Calculated properties

According to DFT-r2SCAN, the (20-21) surface of CaAg2Zn3 (P6/mmm) has a work function of 3.6 eV.
At the DFT-r2SCAN level, the (10-11) CaHg2 surface (P6/mmm) shows a work function of 3.3 eV.